LC-ωPBE-D3(BJ)/SMD//B3LYP-D4 with no outer waters predicts that the aqueous conversion of [Cu(H2PO2)(H2O)2] (distorted T-shaped, singlet, ligand bound by 1 O) to [Cu(H2PO2)(H2O)] (linear, singlet, ligand bound by 1 O) (balanced by liquid water; ligand, in any protonation state: hypophosphite) (remark: not checked against measurements) has a standard Gibbs energy change at 25 °C of -4.6 kJ/mol. ωB97M-V/SMD//B3LYP-D4 with no outer waters predicts that the aqueous conversion of [Sr(H3SiO4)(OH)(H2O)6] (distorted dodecahedral, singlet, ligand bound by 1 OH, protonated at O ×2 and coordinated O) to [Sr(H3SiO4)(OH)(H2O)5] (pentagonal bipyramidal, singlet, ligand bound by 1 O, protonated at O ×3) (balanced by liquid water; ligand, in any protonation state: silicate) (remark: not checked against measurements) has a standard Gibbs energy change at 25 °C of -5.4 kJ/mol. LC-ωPBE-D3(BJ)/SMD//B3LYP-D4 with no outer waters predicts that the aqueous conversion of [Hf(C2H5O2)(OH)5]²⁻ (octahedral, singlet, ligand bound by 1 alcohol O, protonated at alcohol O) to [Hf(C2H4O2)(OH)4]²⁻ (octahedral, singlet, ligand bound by 2 alcohol O) (balanced by liquid water; ligand, in any protonation state: ethylene glycol) (remark: not checked against measurements) has a standard Gibbs energy change at 25 °C of -6.1 kJ/mol. LC-ωPBE-D3(BJ)/SMD//B3LYP-D4 with no outer waters gives the aqueous conversion of [Hf(C7H4O3)(H2O)6]²⁺ (square antiprismatic, singlet, ligand bound by 1 carboxyl O and 1 phenolic O) to [Hf(C7H5O3)(OH)(H2O)4]²⁺ (pentagonal bipyramidal, singlet, ligand bound by 1 carboxyl O and 1 phenolic O, protonated at carboxyl O) (balanced by liquid water; ligand, in any protonation state: salicylate) (remark: not checked against measurements) a standard Gibbs energy change at 25 °C of -9.9 kJ/mol. PBE0-D3(BJ)/SMD//B3LYP-D4 with no outer waters predicts that the aqueous conversion of [Zr(P2O7)(H2O)6] (square antiprismatic, singlet, ligand bound by 2 phosphoryl O) to [Zr(HP2O7)(OH)(H2O)3] (pentagonal bipyramidal, singlet, ligand bound by 3 phosphoryl O, protonated at phosphoryl O) (balanced by liquid water; ligand, in any protonation state: pyrophosphate) (remark: not checked against measurements) has a standard Gibbs energy change at 25 °C of -20.8 kJ/mol. LC-ωPBE-D3(BJ)/SMD//B3LYP-D4 with no outer waters gives the aqueous conversion of [Ag(NO3)2(H2O)2]⁻ (roughly seesaw, singlet, ligand bound by 2 O) to [Ag(NO3)2]⁻ (linear, singlet, ligand bound by 2 O) (balanced by liquid water; ligand, in any protonation state: nitrate) (remark: not checked against measurements) a standard Gibbs energy change at 25 °C of -21.6 kJ/mol. r2SCAN-D4/SMD//B3LYP-D4 with no outer waters gives the aqueous conversion of [Sn(H2PO4)2(OH)2(H2O)2] (octahedral, singlet, ligand bound by 2 phosphoryl O, protonated at phosphoryl O ×4) to [Sn(H2PO4)(H3PO4)(OH)3(H2O)] (octahedral, singlet, ligand bound by 2 phosphoryl O, protonated at phosphoryl O ×5) (balanced by liquid water; ligand, in any protonation state: phosphate) (remark: not checked against measurements) a standard Gibbs energy change at 25 °C of 2.6 kJ/mol. LC-ωPBE-D3(BJ)/SMD//B3LYP-D4 with no outer waters predicts that the aqueous conversion of [Ta(C6H5O3)(OH)4] (distorted octahedral, singlet, ligand bound by 1 carbonyl O and 1 phenolic O) to [Ta(C6H5O3)(OH)4(H2O)] (octahedral, singlet, ligand bound by 1 phenolic O) (balanced by liquid water; ligand, in any protonation state: maltolate) (remark: not checked against measurements) has a standard Gibbs energy change at 25 °C of 26.3 kJ/mol. r2SCAN-D4/SMD//B3LYP-D4 with no outer waters predicts that the aqueous conversion of [Pd(C2H6NO)(H2O)2]⁺ (square planar, singlet, ligand bound by 1 alcohol O and 1 amine N) to [Pd(C2H7NO)(OH)(H2O)2]⁺ (square planar, singlet, ligand bound by 1 amine N, protonated at alcohol O) (balanced by liquid water; ligand, in any protonation state: ethanolamine) (remark: not checked against measurements) has a standard Gibbs energy change at 25 °C of 13.5 kJ/mol. ωB97M-V/SMD//B3LYP-D4 with no outer waters gives the aqueous conversion of [AgBr(H2O)2] (distorted T-shaped, singlet) to [AgBr(H2O)] (linear, singlet) (balanced by liquid water) (remark: not checked against measurements) a standard Gibbs energy change at 25 °C of -3.3 kJ/mol. LC-ωPBE-D3(BJ)/SMD//B3LYP-D4 with no outer waters predicts that the aqueous conversion of [Sc(H2PO4)2(H2O)4]⁺ (octahedral, singlet, ligand bound by 2 phosphoryl O, protonated at phosphoryl O ×4) to [Sc(H2PO4)2(H2O)4]⁺ (pentagonal bipyramidal, singlet, ligand bound by 3 phosphoryl O, protonated at phosphoryl O ×4) (ligand, in any protonation state: phosphate) (remark: not checked against measurements) has a standard Gibbs energy change at 25 °C of 12.2 kJ/mol. r2SCAN-D4/SMD//B3LYP-D4 with no outer waters gives the aqueous conversion of [Ga(C2H8N2)3]³⁺ (octahedral, singlet, ligand bound by 6 amine N) to [Ga(C2H8N2)2(C2H9N2)(OH)]³⁺ (octahedral, singlet, ligand bound by 5 amine N, protonated at amine N) (balanced by liquid water; ligand, in any protonation state: ethylenediamine) (remark: not checked against measurements) a standard Gibbs energy change at 25 °C of 15.6 kJ/mol. ωB97M-V/SMD//B3LYP-D4 with no outer waters gives the aqueous conversion of [Pb(C2H7O7P2)(H2O)4]⁺ (distorted pentagonal pyramidal, singlet, ligand bound by 2 phosphoryl O, protonated at alcohol O and phosphoryl O ×3) to [Pb(C2H7O7P2)(H2O)]⁺ (trigonal pyramidal, singlet, ligand bound by 2 phosphoryl O, protonated at alcohol O and phosphoryl O ×3) (balanced by liquid water; ligand, in any protonation state: 1-hydroxyethane-1,1-diphosphonate) (remark: not checked against measurements) a standard Gibbs energy change at 25 °C of -15.5 kJ/mol. LC-ωPBE-D3(BJ)/SMD//B3LYP-D4 with no outer waters gives the aqueous conversion of [Hf(C4H3O5)(OH)(H2O)3] (distorted capped octahedral, singlet, ligand bound by 1 alcohol O and 2 carboxyl O) to [Hf(C4H4O5)(OH)2(H2O)2] (pentagonal bipyramidal, singlet, ligand bound by 1 alcohol OH and 2 carboxyl O, protonated at coordinated alcohol O) (balanced by liquid water; ligand, in any protonation state: L-malate) (remark: not checked against measurements) a standard Gibbs energy change at 25 °C of -4.5 kJ/mol. LC-ωPBE-D3(BJ)/SMD//B3LYP-D4 with no outer waters predicts that the aqueous conversion of [Ce(H3SiO4)2(H2O)6]⁺ (square antiprismatic, doublet, ligand bound by 2 O, protonated at O ×6) to [Ce(H3SiO4)2(H2O)4]⁺ (octahedral, doublet, ligand bound by 2 O, protonated at O ×6) (balanced by liquid water; ligand, in any protonation state: silicate) (remark: not checked against measurements) has a standard Gibbs energy change at 25 °C of 2.2 kJ/mol. LC-ωPBE-D3(BJ)/SMD//B3LYP-D4 with no outer waters gives the aqueous conversion of [Au(C2H7NO)2(H2O)]³⁺ (square planar, singlet, ligand bound by 1 alcohol OH and 2 amine N, protonated at alcohol O and coordinated alcohol O) to [Au(C2H7NO)2(H2O)2]³⁺ (square planar, singlet, ligand bound by 2 amine N, protonated at alcohol O ×2) (balanced by liquid water; ligand, in any protonation state: ethanolamine) (remark: not checked against measurements) a standard Gibbs energy change at 25 °C of 7.0 kJ/mol. ωB97M-V/SMD//B3LYP-D4 with 12 explicit outer waters and a learned potential's vibrations predicts that the aqueous conversion of [Hg(C3H4N2)2(H2O)3]²⁺ (square pyramidal, singlet, ligand bound by 2 ring N, protonated at ring N ×2) to [Hg(C3H4N2)2(H2O)2]²⁺ (seesaw, singlet, ligand bound by 2 ring N, protonated at ring N ×2) (balanced by liquid water; ligand, in any protonation state: imidazole) (remark: not checked against measurements; unsure by about 10 kJ/mol) has a standard Gibbs energy change at 25 °C of 12.0 kJ/mol. PBE0-D3(BJ)/SMD//B3LYP-D4 with no outer waters predicts that the aqueous conversion of [Fe(CH2N5)(OH)(H2O)4] (octahedral, quintet, ligand bound by 1 ring N) to [Fe(CH2N5)(OH)(H2O)2] (tetrahedral, quintet, ligand bound by 1 ring N) (balanced by liquid water; ligand, in any protonation state: 5-aminotetrazolate) (remark: not checked against measurements) has a standard Gibbs energy change at 25 °C of -5.7 kJ/mol. PBE0-D3(BJ)/SMD//B3LYP-D4 with no outer waters gives the aqueous conversion of [VO(C5H7O2)(H2O)3]⁺ (distorted octahedral, doublet, ligand bound by 2 carbonyl O) to [VO(C5H7O2)(H2O)2]⁺ (square pyramidal, doublet, ligand bound by 2 carbonyl O) (balanced by liquid water; ligand, in any protonation state: acetylacetonate) (remark: not checked against measurements) a standard Gibbs energy change at 25 °C of 0.5 kJ/mol. LC-ωPBE-D3(BJ)/SMD//B3LYP-D4 with no outer waters gives the aqueous conversion of [Y(C6H6O7)(H2O)5]⁺ (square antiprismatic, singlet, ligand bound by 1 alcohol OH and 2 carboxyl O, protonated at carboxyl O and coordinated alcohol O) to [Y(C6H6O7)(H2O)6]⁺ (square antiprismatic, singlet, ligand bound by 2 carboxyl O, protonated at alcohol O and carboxyl O) (balanced by liquid water; ligand, in any protonation state: citrate) (remark: not checked against measurements) a standard Gibbs energy change at 25 °C of 15.7 kJ/mol.